First-principles data

Calculations on PbMgSSe (space group Pmm2) with PET-OMat-S (machine-learned potential) yield a heat of formation of -0.8 eV per atom. With DFT-PBEsol, we obtain for CdHgW2O8 (space group P2) a heat of formation of -1.7 eV per atom.